Calculated properties

1. Ru2SrAsP (I4mm): DFT (r2SCAN) mean Bader basin volume (Sr) 18.7 Å³, mean Bader basin volume (Ru) 17.9 Å³, mean Bader basin volume (As) 21.8 Å³, mean Bader basin volume (P) 19.3 Å³
2. SnU2Ba3S9 (P-3m1): r2SCAN+rVV10 mean Bader basin volume (Ba) 29.7 Å³, mean Bader basin volume (U) 17.9 Å³, mean Bader basin volume (Sn) 15.5 Å³, mean Bader basin volume (S) 30.4 Å³
3. ZnCaGe (Pnma): DFT (r2SCAN) mean Bader basin volume (Ca) 14.0 Å³, mean Bader basin volume (Zn) 18.1 Å³, mean Bader basin volume (Ge) 28.9 Å³
4. Sn2RhLa5 (Pbam): DFT (r2SCAN) mean Bader basin volume (La) 27.2 Å³, mean Bader basin volume (Rh) 34.8 Å³, mean Bader basin volume (Sn) 43.3 Å³